Simulation summary

orthorhombic Al6Re [Cmcm, No. 63], vacancies created by randomly removing Al atoms, 6.1 defects per 100 lattice sites, i.e. 7% of the Al sublattice; PBEsol (remark: the perfect host distorts too; many defects may have changed form on relaxing; not fully relaxed); d_min(Re–Re) 4.31 Å; shortest Re–Al distance 2.46 Å; d_min(Al–Al) 2.47 Å